Computed values

TPSS run on α-cristobalite BeF2 (P41212, #92), (001) facet, t_film = 8.3 Å finished: valence band maximum below the vacuum level = 9.5 eV
HSE06 hybrid DFT run on BaAgP (P63/mmc), (11-20) surface, 6.6 Å film finished: valence band maximum below the vacuum level = 3.8 eV
MS-B86bl run on Al2BAs3 (Imm2), (010) surface, 11.4 Å film finished: valence band maximum below the vacuum level = 4.6 eV
SCAN run on Ca2MnBr6 (calcium manganese bromide) (C2/m, #12), nanosheet, 1-layer-thick film finished: valence band maximum below the vacuum level = 6.9 eV
DFT-LDA run on BaSrO2 (P-6m2), (11-20) surface, 9.1 Å film finished: valence band maximum below the vacuum level = 2.5 eV
r²SCAN+SOC run on Hg2STe (I-42d, #122), (110) facet, t_film = 6.6 Å finished: valence band maximum below the vacuum level = 5.4 eV
rVV10 run on AgInP2Se6 (P-31c, #163), nanosheet, 1-layer-thick film finished: valence band maximum below the vacuum level = 5.5 eV
DFT (PBEsol) run on SrSeO4 (Cmcm, #63), (001) facet, t_film = 11.3 Å finished: valence band maximum below the vacuum level = 7.3 eV